Calculated properties

a free-standing (011) film of 8 cation layers cut from polar orthorhombic (Pca21) Hf0.5Zr0.5O2, polar axis c, Hf and Zr in alternate planes, with 1 × (O replaced by NH) on each face per 37 Å² cell
functional: r2SCAN+rVV10
remark: not checked against measurements; includes the effect of the field from its faces' net charge; it may have no barrier to the lower form; only metastable
excess stress per face along the cell's 5.25 Å edge (positive if tensile): -1.92 N/m
excess stress per face perpendicular to the cell's 5.25 Å edge (positive if tensile): 2.48 N/m
magnitude of the shear excess stress per face along the cell's 5.25 Å edge: 2.27 N/m